Formula  Space group  System  Theory  Remark  Result
TaSi2AsP3  Pnma  -  r²SCAN  -  average volume per atom 20.4 Å³/atom
KLaO(CO3)  P-6m2, No. 187  -  PBEsol  -  net magnetization 0.00 μB/atom
CaGaN  P4/nmm, No. 129  -  r²SCAN  -  shear modulus 57 GPa; tensile modulus 139 GPa
Ni2ZnGe3  R-3m  -  r²SCAN  -  shear modulus 38 GPa; tensile modulus 103 GPa
ErNiGe3  Cmmm, No. 65  -  r²SCAN  4f moments left out  net magnetization 0.00 μB/atom
Lu4Ta12O35Se  Cm, No. 8  -  r²SCAN  -  net magnetization 0.00 μB/atom
Co5Ni2  C2/m, No. 12  (112) facet  r²SCAN  on (112), with the saddle 0.55 eV below the gas  DFT-r2SCAN reaction barrier for H2S dissociation starting from the free molecule and clean surface 0.00 eV
HoErReB6  Pbam, No. 55  (120) facet  r2SCAN+rVV10  -  γ_surf 3.08 J m-2
Ge2SiO6  Ibam  -  r2SCAN+rVV10  -  net magnetization 0.00 μB/atom
Ca7Bi2TeI6  P-31m, No. 162  (2-1-12) facet  r²SCAN  -  VBM depth below vacuum 4.14 eV
TiPd7I  P-1, No. 2  -  r2SCAN+rVV10  -  shear modulus 40 GPa; tensile modulus 104 GPa
LiCaMgInTe4  I-4, No. 82  -  r2SCAN+rVV10  -  net magnetization 0.00 μB/atom